MACE-MPA-0 (machine-learned potential) predicts that Zn4S2SeTe (space group Pmm2, no. 25) has an average volume per atom of 23.3 A^3/atom. PBE gives KLaTi2O6 (space group P4/mmm, no. 123) an average volume per atom of 12.2 A^3/atom. r²SCAN predicts that In5GaN4As2 (space group P31m, no. 157) has an average volume per atom of 18.4 A^3/atom. r²SCAN gives MgZn3O4 (space group Pm) (+0.75% biaxial strain in the (010) plane) an average volume per atom of 11.9 A^3/atom.